| Compound | System | Theory | Remark | Activation energy for molecular desorption from the Arrhenius equation at 250 °C [eV] | lg(k_des/s⁻¹), molecular desorption, T = 150 °C | lg(k_des/s⁻¹), molecular desorption, T = 250 °C |
|---|---|---|---|---|---|---|
| amorphous SiO2 film surface with an areal OH density of 4.1/nm² | bis(ethylcyclopentadienyl)ruthenium adsorbed on a full inhibitor layer of butanoic acid (bound by nPrCOOH + OH* → C4H7O2* + H2O; 3.4 per nm²), less one molecule per cell,, in-plane cell area 1.45 nm² | transition-state theory on rev-vdW-DF2//r2SCAN+rVV10 | not checked against measurements; one patch of a glass that a learned potential made; the slab has a lower form; with estimated vibrations | 0.60 | 11.1 | 12.5 |